Task: estimate the ωB97M-V//ωB97X-D3(BJ) result for the decomposition of gaseous CHFClBr⁻ (loosely associated fragments) into neutral CHFBr and the Cl⁻ anion (remark: not checked against measurements).
Answer: D(0 K) 0.92 eV